Calculated properties

Sr₂CoN (space group #140), double counting: fixed, bands: r2scan, kelvin: 600; r2SCAN+DMFT at 600 K with a fixed double counting; minimum of the magnetic-ion character at the VBM and at the CBM (DMFT, 0 if gapless or if the gap is set by a wide band) 0.00 %
Na₃Ni₇Al₆O₂₄ (space group #38); r2SCAN meta-GGA (remark: the magnetic order is undecided); net spin moment 0.07 μB/atom
BeIn₂O₄ (space group #62), nonmagnetic calculation; r2SCAN+U; ΔHf -2.22 eV/atom
Mg₂MoO₅ (space group #2); r2SCAN+U; ρ_calc 4.28 g/cm³
LaRuBeZn (space group #51); r2SCAN+rVV10; compression modulus 82 GPa
Ag₂GeS₃ (space group #36); r2SCAN meta-GGA; ΔHf -0.30 eV/atom [measured: formation enthalpy = -198 kJ/mol (298 K, EMF)]
Ti₄MnIn₂Ga (space group #47); r2SCAN meta-GGA; ρ_calc 6.46 g/cm³; energy relative to competing phases 56 meV atom⁻¹; cohesive energy (E_coh) 3.98 eV/atom; DOS at the Fermi level 0.71 per eV per atom
ZrTiVO₆ (space group #33); r2SCAN+U (remark: the magnetic order is undecided); largest atomic magnetic moment 0.75 μ_B; volume magnetization μ0M 0.12 T; energy gain of the FM state over the most stable alternative spin configuration 0.0 meV per magnetic atom
ZnMo₂O₇ (space group #2); r2SCAN meta-GGA; compression modulus 55 GPa
Fe2P3O10Cl (space group Pmn21); r2SCAN meta-GGA; largest atomic magnetic moment 3.85 μ_B; volume magnetization μ0M 0.00 T; energy gain of the FM state over the most stable alternative spin configuration -17 meV per magnetic atom
Mg2Cr2S5 (space group C2/m); r2SCAN+rVV10; largest atomic magnetic moment 2.76 μ_B; volume magnetization μ0M 0.00 T; energy gain of the FM state over the most stable alternative spin configuration -3 meV per magnetic atom
Te₂S₃ (space group #5); r2SCAN+rVV10; net spin moment 0.00 μB/atom